DFT (r2SCAN) gives In$_{3}$Rh$_{2}$Ba$_{2}$ in C2/m a ħω_p of 2.83 eV, a Fermi velocity v$_{F}$ (rms) of 4.43 ×10⁵ m/s, a resistivity–mean free path product (ρλ) of 29.5 ×10⁻¹⁶ Ω m², a lowest free-carrier plasma energy of 2.26 eV, a plasma frequency along the direction where it is highest of 3.43 eV and a resistivity × MFP along the best axis of 21.5 ×10⁻¹⁶ Ω m².

DFT (r2SCAN) gives Rh$_{2}$RuSc$_{3}$Ge$_{3}$ in Amm2 a ħω_p of 4.39 eV, a Fermi velocity v$_{F}$ (rms) of 5.77 ×10⁵ m/s, a resistivity–mean free path product (ρλ) of 15.3 ×10⁻¹⁶ Ω m², a lowest free-carrier plasma energy of 1.50 eV, a plasma frequency along the direction where it is highest of 7.27 eV and a resistivity × MFP along the best axis of 5.78 ×10⁻¹⁶ Ω m².

DFT (r2SCAN) gives IrMn$_{3}$ in Pmmn a ħω_p of 3.45 eV, a Fermi velocity v$_{F}$ (rms) of 3.42 ×10⁵ m/s, a resistivity–mean free path product (ρλ) of 15.6 ×10⁻¹⁶ Ω m², a lowest free-carrier plasma energy of 3.16 eV, a plasma frequency along the direction where it is highest of 3.63 eV and a resistivity × MFP along the best axis of 14.4 ×10⁻¹⁶ Ω m².

DFT (r2SCAN) gives Ba2PdAg in Fm-3m a ħω_p of 4.34 eV, a Fermi velocity v$_{F}$ (rms) of 6.67 ×10⁵ m/s and a resistivity–mean free path product (ρλ) of 18.1 ×10⁻¹⁶ Ω m².

DFT (r2SCAN) gives Au$_{2}$Pt$_{5}$La$_{5}$ in C2/m a ħω_p of 2.80 eV, a Fermi velocity v$_{F}$ (rms) of 3.64 ×10⁵ m/s, a resistivity–mean free path product (ρλ) of 24.7 ×10⁻¹⁶ Ω m², a lowest free-carrier plasma energy of 2.31 eV, a plasma frequency along the direction where it is highest of 3.06 eV and a resistivity × MFP along the best axis of 21.6 ×10⁻¹⁶ Ω m².

r²SCAN+U predicts that Mn$_{7}$SmO$_{12}$ in Im-3 has a ħω_p of 2.44 eV, a Fermi velocity v$_{F}$ (rms) of 3.94 ×10⁵ m/s, a resistivity–mean free path product (ρλ) of 35.7 ×10⁻¹⁶ Ω m² and a current spin polarisation P of 100 %.

DFT (r2SCAN) gives VHfAs in Pnma a ħω_p of 1.84 eV, a Fermi velocity v$_{F}$ (rms) of 2.38 ×10⁵ m/s, a resistivity–mean free path product (ρλ) of 36.7 ×10⁻¹⁶ Ω m², a lowest free-carrier plasma energy of 1.69 eV, a plasma frequency along the direction where it is highest of 1.95 eV and a resistivity × MFP along the best axis of 33.1 ×10⁻¹⁶ Ω m².

DFT (r2SCAN) gives Au$_{4}$AgSb in Cmmm a ħω_p of 6.73 eV, a Fermi velocity v$_{F}$ (rms) of 10.2 ×10⁵ m/s, a resistivity–mean free path product (ρλ) of 11.7 ×10⁻¹⁶ Ω m², a lowest free-carrier plasma energy of 5.96 eV, a plasma frequency along the direction where it is highest of 7.45 eV and a resistivity × MFP along the best axis of 9.56 ×10⁻¹⁶ Ω m².

DFT (r2SCAN) predicts that Sr6Ag5 in Immm has a ħω_p of 3.43 eV, a Fermi velocity v$_{F}$ (rms) of 4.22 ×10⁵ m/s, a resistivity–mean free path product (ρλ) of 19.1 ×10⁻¹⁶ Ω m², a lowest free-carrier plasma energy of 2.93 eV, a plasma frequency along the direction where it is highest of 3.93 eV and a resistivity × MFP along the best axis of 16.0 ×10⁻¹⁶ Ω m².

DFT (r2SCAN) predicts that NiCuAsS$_{2}$ in Cmc2$_{1}$ has a ħω_p of 1.93 eV, a Fermi velocity v$_{F}$ (rms) of 2.41 ×10⁵ m/s, a resistivity–mean free path product (ρλ) of 34.6 ×10⁻¹⁶ Ω m², a lowest free-carrier plasma energy of 1.58 eV, a plasma frequency along the direction where it is highest of 2.25 eV and a resistivity × MFP along the best axis of 27.4 ×10⁻¹⁶ Ω m².

DFT (r2SCAN) gives AgAlSbS4 in Imma a ħω_p of 2.36 eV, a Fermi velocity v$_{F}$ (rms) of 3.83 ×10⁵ m/s, a resistivity–mean free path product (ρλ) of 35.8 ×10⁻¹⁶ Ω m², a lowest free-carrier plasma energy of 1.94 eV, a plasma frequency along the direction where it is highest of 2.73 eV and a resistivity × MFP along the best axis of 29.6 ×10⁻¹⁶ Ω m².

DFT (r2SCAN) predicts that TaInS$_{2}$ in P6$_{3}$/mmc has a ħω_p of 3.96 eV, a Fermi velocity v$_{F}$ (rms) of 5.97 ×10⁵ m/s, a resistivity–mean free path product (ρλ) of 20.5 ×10⁻¹⁶ Ω m², a lowest free-carrier plasma energy of 3.13 eV, a plasma frequency along the direction where it is highest of 4.31 eV and a resistivity × MFP along the best axis of 16.6 ×10⁻¹⁶ Ω m².